First-principles data

KCuTiN2 (No. 115) / PET-MAD-S 1.6 (machine-learned potential) / wavenumber of the lowest-lying optical phonon at the Brillouin zone centre (negative if imaginary) 73.72 1/cm
Ga6Te3Se2S, sheet / HSE06@PBE (remark: doubtful) / ionization potential 6.0 eV
Fe2IrCo (No. 65) / PBEsol / near-Fermi-level density of states (DOS, window half-width ≈ 0.2 eV) 0.865 states/eV per atom / spin polarization near the Fermi level -14.33 % / largest local magnetic moment (spin contribution) 2.645 μ_B
cobalt monoaluminide (CoAl) (No. 74) / optB88-vdW / largest local magnetic moment (spin contribution) 0.000 μ_B